r2SCAN+rVV10 run on Mg3CdTe4 in P-43m, Sc on Mg's site, an ordered alloy finished: Q_Bader(Sc), q = +1 = 1.71 e